Calculated properties

compound	symmetry	method	frequency of the lowest Γ-point optical mode (negative values denote imaginary frequencies) [cm-1]
NbPbSr₂O₆	No. 87	MACE-MPA-0 (machine-learned potential)	-121.8